First-principles data

We ran r2SCAN+U on rutile nickel fluoride (P42/mnm) and found that its me* is 2.50 m₀. We ran DFT-r2SCAN on FeRuP (Pnma) and found that its Fe 3d partial density of states at the Fermi level per eV per Fe atom is 0.68, its Ru 4d partial density of states at the Fermi level per eV per Ru atom is 0.69 and its P 3p partial density of states at the Fermi level per eV per P atom is 0.087. When Eu3WO6(BO3) (P63) is calculated with DFT-r2SCAN, the E_hull is 14 meV/atom, the energy of cohesion is 6.25 eV atom⁻¹, the crystallographic density Dx is 7.68 g/cc and the ΔEf with SOC is -2.956 eV atom⁻¹. We ran DFT-r2SCAN on Au2PdAl (Cmcm) and found that its ωp is 6.01 eV, its RMS Fermi velocity is 8.70 ×10⁵ m/s, its product of electrical resistivity ρ and carrier mean free path λ is 12.3 ×10⁻¹⁶ Ω m², its smallest principal plasma frequency is 5.56 eV, its maximum Drude plasma frequency is 6.47 eV and its resistivity scaling figure of merit ρλ for the best axis is 11.4 ×10⁻¹⁶ Ω m². When Sc3P2 (Pnma) is calculated with DFT-r2SCAN, the shear modulus G is 63.9 GPa, the E is 158 GPa, the Poisson's ratio is 0.24, the crystallographic density Dx is 3.46 g/cc, the bulk modulus (K) is 99.4 GPa and the universal anisotropy is 0.18. We ran DFT-r2SCAN on Ni4AuZn3 (Pmma) and found that its ρ × λ (worst axis) is 14.5 ×10⁻¹⁶ Ω m². When KLiHgTe2 (I-4m2) is calculated with DFT-HSE06, the calculated lowest direct bandgap is 1.34 eV, the calculated energy gap including spin-orbit interaction is 1.14 eV and the calculated lowest direct bandgap including spin-orbit interaction is 1.14 eV. When Sc5Ir4In (P4/mmm) is calculated with DFT-r2SCAN, the average QTAIM charge of Sc is 1.59 e, the average QTAIM charge of Ir is -1.74 e and the average QTAIM charge of In is -1.00 e.